Calculated properties

## hcp Ru(0001)/TaN(001)/hcp Ru(0001) sandwich with 4 atomic layers of rock-salt TaN, bottom-to-top order, 15:10:15 commensurate interface supercell (surface cells per layer), max. strain 1.8%, layer-to-layer twist of close-packed rows 4°, then 4°
r²SCAN results
remark: an idealized interface
lower ruthenium net Bader charge per unit area: -3.8 e/nm²
σ_Bader(TaN): 7.6 e/nm²
net Bader charge per unit area of the upper Ru: -3.8 e/nm²

## hcp Ru(0001) / 1 atomic plane of rock-salt TiN(001) / hcp Ru(0001) junction, bottom-to-top order, 16:11:16 commensurate interface supercell (surface cells per layer), max. strain 2.1%, layer-to-layer twist of close-packed rows 4°, then 4°
r²SCAN results
remark: an idealized interface; a layer is distorted or partly rebuilt; a lower structure may exist
lower ruthenium net Bader charge per unit area: -0.6 e/nm²
σ_Bader(TiN): 1.8 e/nm²
net Bader charge per unit area of the upper Ru: -1.2 e/nm²